With PET-OMat-S+D3(BJ) (machine-learned potential), we obtain for Ca3Mg2Cu2As4 in P-3m1 (on the lattice of Sr3Mg2Cu2As4) a lowest zone-center optical phonon frequency (negative if imaginary) of 52.20 cm⁻¹.
Calculations on monoclinic ordered Sn0.875Ge0.125AsSe in P2, monoclinic (at 3 GPa) with r²SCAN+D3(BJ) yield a lowest zone-center optical phonon frequency (negative if imaginary) of 27.04 cm⁻¹.
With DFT-HSE06, we obtain for hexagonal AuCu5 in P-62m, hexagonal a lowest zone-center optical phonon frequency (negative if imaginary) of 82.49 cm⁻¹.
With PET-OMAD-S (machine-learned potential), we obtain for tetragonal Cs2MgPbTe4 in I-42m, tetragonal a lowest zone-center optical phonon frequency (negative if imaginary) of 29.59 cm⁻¹.
Calculations on rhombohedral CaF6Mn in R-3m, rhombohedral (on the lattice of SrMnF6) with DFT-HSE06 yield a lowest zone-center optical phonon frequency (negative if imaginary) of -106.8 cm⁻¹.
With DFT-HSE06, we obtain for monoclinic CdCoMg2Zn2 in C2/m, monoclinic (remark: doubtful: the run may have ended in a false, metastable or unconverged electronic or spin state) a lowest zone-center optical phonon frequency (negative if imaginary) of -258.1 cm⁻¹.
With DFT-PBEsol, we obtain for Cu2CdSiSe4 in Pmn21 (+3% uniaxial strain along [010], other dimensions held) a lowest zone-center optical phonon frequency (negative if imaginary) of 41.35 cm⁻¹.
With SevenNet-l3i5 (machine-learned potential), we obtain for rhombohedral CGe4Si5 in R3m, rhombohedral (-2% uniaxial strain along [0001]) a lowest zone-center optical phonon frequency (negative if imaginary) of 56.86 cm⁻¹.
Calculations on SrMnF6 in R-3m with DFT-HSE06 yield a lowest zone-center optical phonon frequency (negative if imaginary) of 12.37 cm⁻¹.
Calculations on tetragonal AlHf4N4 in I4/m, tetragonal with DFT-PBEsol yield a lowest zone-center optical phonon frequency (negative if imaginary) of 126.8 cm⁻¹.
Calculations on monoclinic Li2S5Sr2Th in C2/m, monoclinic with DFT-PBEsol yield a lowest zone-center optical phonon frequency (negative if imaginary) of 68.97 cm⁻¹, a mean high-frequency relative permittivity of 5.557 and a zero-frequency electronic refractive index (directional average) of 2.357.
With HSE12, we obtain for InNZr2 MAX phase (+2% biaxial strain in the (11-20) plane) a lowest zone-center optical phonon frequency (negative if imaginary) of 62.14 cm⁻¹.
Calculations on orthorhombic Cu3S2Te2V in Cmm2, orthorhombic with DFT-r2SCAN yield a lowest zone-center optical phonon frequency (negative if imaginary) of 71.26 cm⁻¹, an average lattice thermal conductivity at 300 K of 7.833 W/(m·K) and an average lattice thermal conductivity of the isotopically pure crystal at 300 K of 8.052 W/(m·K).
With DFT-r2SCAN, we obtain for HgZnSe2 in I-42d (at 4.5 GPa) a lowest zone-center optical phonon frequency (negative if imaginary) of 18.87 cm⁻¹.
With EAM (force field), we obtain for hexagonal Pd5Pt in P-6m2, hexagonal a lowest zone-center optical phonon frequency (negative if imaginary) of 35.91 cm⁻¹.
Calculations on stannite CdCu2SiTe4 with DFT-r2SCAN yield a lowest zone-center optical phonon frequency (negative if imaginary) of 44.70 cm⁻¹, an average lattice thermal conductivity at 300 K of 5.202 W/(m·K), an in-plane (⊥ c) lattice thermal conductivity at 300 K of 5.494 W/(m·K), a lattice thermal conductivity κL along c at 300 K of 4.617 W/(m·K) and an average lattice thermal conductivity of the isotopically pure crystal at 300 K of 5.303 W/(m·K).
Calculations on tetragonal GaHfIr2 in I4/mmm, tetragonal (-1.6% biaxial strain in the (001) plane) with PET-OMat-S (machine-learned potential) yield a lowest zone-center optical phonon frequency (negative if imaginary) of 113.8 cm⁻¹.
Calculations on cubic Pd3Se4V in P-43m, cubic (on the lattice of VNi3Se4) with DFT-HSE06 yield a lowest zone-center optical phonon frequency (negative if imaginary) of -55.03 cm⁻¹.
Calculations on ZrVSn in P4/nmm with PET-OMAD-S (machine-learned potential) yield a lowest zone-center optical phonon frequency (negative if imaginary) of 74.93 cm⁻¹.
With MACE-MPA-0 (machine-learned potential), we obtain for MoSi2-type AlCr2 (+1.6% biaxial strain in the (110) plane) a lowest zone-center optical phonon frequency (negative if imaginary) of 165.5 cm⁻¹.
Calculations on rhombohedral InLaS2 in R-3m, rhombohedral with DFT-PBEsol yield a lowest zone-center optical phonon frequency (negative if imaginary) of -57.70 cm⁻¹.
Calculations on LiTe2S in Cm with PET-MAD-S 1.6 (machine-learned potential) yield a lowest zone-center optical phonon frequency (negative if imaginary) of -79.27 cm⁻¹.
Calculations on monoclinic Ag6AsPS8 in Pm, monoclinic (-2.4% uniaxial strain along [100], other dimensions held) with DFT-r2SCAN yield a lowest zone-center optical phonon frequency (negative if imaginary) of 21.83 cm⁻¹.
With DFT-PBEsol, we obtain for La2ScAu in P4mm a lowest zone-center optical phonon frequency (negative if imaginary) of 57.86 cm⁻¹.